With r²SCAN+rVV10, we obtain for the band of the O-H stretch of hydrogen-bonded OH bonded to Si (3 modes per cell) at the reacting site before the step O-H* + HfCl4 → O-HfCl3* + HCl on α-quartz SiO2(10-10) surface with 7.6 vicinal silanols/nm² (1.3 nm² cell) (remark: such values missed their lab check in r2SCAN+rVV10) a mean harmonic wavenumber weighted by IR intensity of 3406 cm-1 and a harmonic wavenumber after deuteration (H → D) of 2484 cm-1.